Calculated properties

a collision-limit estimate on ωB97M(2)//PBE0-D3(BJ) predicts that the gas-phase reaction V(vinyl)4 → V(vinyl)3 + vinyl (remark: not checked against measurements) has a log10 of an upper bound on the high-pressure rate constant in s⁻¹ (200 °C) of -5.1, a log10 of an upper bound on the high-pressure rate constant in s⁻¹ (300 °C) of -0.9 and a log10 of an upper bound on the high-pressure rate constant in s⁻¹ (400 °C) of 2.1.
a collision-limit estimate on CCSD(T)//PBE0-D3(BJ) gives the gas-phase reaction TeI2 → TeI + I (remark: not checked against measurements; spin-orbit coupling is treated only roughly) a log10 of an upper bound on the high-pressure rate constant in s⁻¹ (200 °C) of -0.4, a log10 of an upper bound on the high-pressure rate constant in s⁻¹ (300 °C) of 2.4 and a log10 of an upper bound on the high-pressure rate constant in s⁻¹ (400 °C) of 4.3.